Simulation summary

r2SCAN on HSE06 geometries run on monoclinic ZrO2 [P21/c], Sc on Zr's site next to a vacancy of O, charge 0, spin 1/2, on the O site with 3 Zr at a mean 2.09 Å, about C1 symmetry, nucleus: Zr with 6 O at 2.04 to 2.26 Å, with the most spin (remark: not checked against measurements) finished: ⁹¹Zr nuclear quadrupole coupling constant (NQCC) = -52.1 MHz
r2SCAN on HSE06 geometries run on ordered Hf0.5Zr0.5O2 [Pc], carbon–fluorine defect pair (C_O–F_O), polar orthorhombic phase, Hf and Zr in alternate (001) planes, charge -2, spin 1/2, on the O site with 1 Hf and 2 Zr at a mean 2.11 Å and the O site with 2 Hf and 2 Zr at a mean 2.19 Å, about C1 symmetry, nucleus: Zr with 7 O at 2.08 to 2.22 Å, 3.31 Å from the atom with the most spin (remark: not checked against measurements) finished: ⁹¹Zr nuclear quadrupole coupling constant (NQCC) = 13.9 MHz
HSE06 run on zircon (ZrSiO4), aluminum–vacancy defect pair (Al_Si–v_O), charge +2, spin 1/2, about C1 symmetry, nucleus: Zr with 8 O at 2.10 to 2.28 Å, 2.24 Å from the atom with the most spin finished: ⁹¹Zr nuclear quadrupole coupling constant (NQCC) = 10.2 MHz, quadrupole asymmetry parameter = 0.73, integrated spin magnetization in the atom's Voronoi volume = -0.012 electrons, s-orbital spin population in the atom's PAW sphere = -0.002 electrons, p contribution to the site's PAW-sphere spin magnetisation = -0.001 electrons, d-orbital spin population in the atom's PAW sphere = -0.009 electrons